First-principles data

[GGA-PBEsol] Zr₂Pb₃O₇ [I4/mmm]: conduction-band effective mass = 0.41 m₀